We ran DFT-LDA on a parallel bilayer of CdI2-type ZnBr2 on GaSe midway between AbbA BcA and AbbA CaB stacking (sites labeled bottom to top, uppercase for anions and lowercase for cations, strained to the same lattice parameter) (remark: not checked against measurements) and found that its relative energy (AbbA BcA stacking taken as zero) is 12.93 meV per unit cell, its perpendicular distance between facing atomic planes of neighbouring layers is 3.262 angstrom and its electrostatic potential difference (vacuum above minus vacuum below) is 85.3 mV.